Calculated properties

Calculations on Ca2Pt2Ge in Fdd2 with MACE-MPA-0 (machine-learned potential) (remark: without LO-TO splitting) yield a highest-frequency Γ mode without LO–TO splitting of 235 cm⁻¹.